Simulation summary

* MoPt (space group Pmma), (001) surface, 9.8 Å film: GGA-PBEsol mean distance to the nearest neighbour 2.691 Å, distance between the film's outermost nuclei 7.918 Å, shortest distance between two atoms 2.675 Å
* ordered Zr0.5Hf0.5N(1 1 0) surface (space group P4/mmm), film thickness 4.5 Å: LDA theoretical band gap 0.00 eV
* ordered W0.5Mo0.5S0.5Se1.5 (space group Pmn21), atomically thin sheet, 1 ML: HSE06@PBE (remark: doubtful) electron affinity 3.24 eV
* B1 aluminum nitride(0 0 1) surface, film thickness 8.1 Å: PBE0@PBE ionization potential 6.03 eV [observed: AlN (P63mc): ionisation energy 9.5 eV (air-exposed epitaxial film, unchanged after sputter and anneal, synchrotron ARUPS)]
* CdSb2TiS6 (space group R3), neutral vacant Sb site (Va_Sb) (site 2 of 2), 30-atom host supercell, chemical potentials taken from the elemental phases: LDA (remark: doubtful: it includes the strain energy of another functional's geometry) formation energy 2.46 eV
* ZnLi, (111) surface slab, around 11 angstroms thick, outermost lithium swapped out for copper: PBEsol+D3(BJ) work function 4.39 eV
* ordered Si0.5Ge2.5N4 (space group Pm), substitutional Bi impurity at the Ge site (Bi_Ge) (site 5 of 5), 1 in every 10 substituted: GGA-PBEsol theoretical widest gap near the Fermi level 0.826 eV, theoretical gap between filled and empty levels 0.000 eV
* Ge3Si3N8 (space group P-6), neutral N vacancy (next to 2 Ge and 1 Si), 28-atom cell: r2SCAN+D3(BJ) (remark: doubtful) net spin moment of the cell 0.333 μB, largest spin moment on one atom 0.081 μB
* NbScB2(1 0 0) surface (space group Pmn21), film thickness 4.7 Å: r²SCAN surface energy 2.53 J/m2
* In4ScAlAs6 (space group P3m1): PBE+rVV10L (remark: doubtful: it includes the strain energy of another functional's geometry) formation energy -0.31 eV/atom
* gallium-I(0 1 0) surface, film thickness 7.7 Å: PBE+D3(BJ) (remark: doubtful) density of states within about 0.2 eV of the Fermi level 0.439 states/eV per atom
* hexagonal antiperovskite Ba3NaN, substitutional C impurity at the N site (C_N), 1 in every 6 substituted: MACE-MPA-0 (machine-learned potential) substitution energy 2.74 eV
* tin dioxide (space group Cmmm), substitutional Ti impurity at the Sn site (Ti_Sn) (site 2 of 2), 1-in-8 doping, with -2.4% equibiaxial strain parallel to (110): SevenNet-0+D3(BJ) (machine-learned potential) substitution energy -3.84 eV
* diamond-cubic germanium(0 0 1) surface (space group Fd-3m), 5.8 Å thick hydrogen-passivated film: HSE06 theoretical smallest direct gap 2.528 eV
* manganese disulfide (space group P-1): r2SCAN+D3(BJ) formation energy -0.56 eV/atom [observed: MnS2 (hauserite, Pa-3): formation enthalpy -223.8 kJ/mol, or -0.7732 eV/atom (298.15 K)]
* PtHfGe2(1 0 0) surface (space group Pmn21), film thickness 5.8 Å: GGA-PBE work function 4.34 eV
* CdO (space group F-43m): HSE06 theoretical smallest direct gap 1.008 eV [observed: CdO (Fm-3m): smallest direct gap 2.3 eV (approximate)]
* YSc3B8 (space group P6/mmm), S substituting for B (site 1 of 2), 1 in 16: GGA-PBEsol density of states within about 0.4 eV of the Fermi level 0.275 states/eV per atom
* ordered Mo0.25W0.75S2, atomically thin sheet: revPBE ionization potential 5.56 eV
* Ge3Si5 (space group Cm), Ga substituting for Si (site 3 of 5), 1 in 20: LDA (remark: doubtful) mean distance from the doped site to its 4 nearest neighbours 2.393 Å
* NbMo (space group I41/amd), (110) surface, 9.0 Å film: optB88-vdW (remark: doubtful: it includes the strain energy of another functional's geometry) surface energy 2.62 J/m2
* KAlF4 (space group I-4m2), (100) surface, 11.0 Å film: GGA-PBE ionization potential 8.82 eV
* Ge2Si (space group P-1), substitutional B impurity at the Ge site (B_Ge) (site 3 of 4), 1 in every 16 substituted: LAK (remark: doubtful: it includes the strain energy of another functional's geometry) substitution energy 1.26 eV
* PdPtSi2(0 1 0) surface (space group P21/m), film thickness 7.1 Å: LDA density of states within about 0.2 eV of the Fermi level 0.367 states/eV per atom